| Crystal | Symmetry | Case | Method | Result |
|---|---|---|---|---|
| HgZnSSe | R3m | (11-20) surface, 4.0 Å film | PBEsol | electron affinity (EA) 3.94 eV |
| AlGa$_7$As$_2$Sb$_6$ | Cm, No. 8 | neutral point defect $\mathrm{O_{i}}$, cell size N$_{atoms}$ = 32 | DD-r2SCANH | calculated maximum gap around the Fermi energy 0.851 eV; calculated E$_{LUMO}$ − E$_{HOMO}$ 0.851 eV |
| PdAu6Cu | P4/mmm | neutral O interstitial, 32-atom cell | PBEsol | density of states N(E) averaged over approximately E$_F$ ± 0.4 eV 0.328 states/eV per atom |
| BiYO$_3$ | C2/c, No. 15 | point defect $\mathrm{Sn_{Bi}}$, 1 in every 8 substituted | r2SCAN+D3(BJ) | total spin moment per cell 1 μB; largest single-site spin moment (m$_{max}$) 0.142 μB |